First-principles data

[r2SCAN on HSE06 geometries] baddeleyite-type hafnia, defect pair of an Al-for-Hf substitution and a W-for-Hf substitution (Al_{Hf}–W_{Hf}), charge 0, spin 1/2, about C1 symmetry, nucleus: O with 1 W at 2.16 Å, 2 Hf at 2.16 to 2.37 Å, 1 Al at 2.18 Å and 1 O at 2.47 Å, 2.16 Å from the atom with the most spin: ¹⁷O nuclear quadrupole coupling e²Qq/h = 2.11 MHz, local spin population from Voronoi analysis = 0.025 electrons